crystal & symmetry & case & functional & quantum efficiency at 355 nm [%] & bandwidth-efficiency product [GHz] \\
\hline
CuBS2 & Pna2_1 & wavelength: 355, thickness: 2000, diameter: 80, bias: 5, gap: HSE06, bands: semilocal & a photodiode's simulation (drift-diffusion, with HSE06's gap and AMSET on r2SCAN's bands) & 0.00 & 0.00 \\